Q: What does PBEsol give for ScRu4Sn6 in No. 121?
A: The heat of formation is -0.27 eV per atom.

Q: What does HSE06 give for MoIr5Al4 in No. 123 (remark: doubtful: it includes the strain energy of another functional's geometry)?
A: The heat of formation is -0.98 eV per atom.